{"compound": "orthorhombic HfO2", "space_group": "Pca2_1", "system": "(C_O–H_i) defect complex, charge 0, spin 1/2, on the O site with 3 Hf at a mean 2.10 Å, about C1 symmetry, nucleus: Hf with 6 O at 2.05 to 2.27 Å and 1 C at 2.27 Å, 2.27 Å from the atom with the most spin", "method": "PBEsol on HSE06 geometries", "remark": "this charge is never the stable one; the electron may be partly the host's own; the isotropic part lacks core polarization", "isotropic hyperfine coupling constant of ¹⁷⁷Hf [MHz]": 60.1, "¹⁷⁷Hf dipolar HFC A_dip (A∥ = A_iso + 2A_dip) [MHz]": 7.04}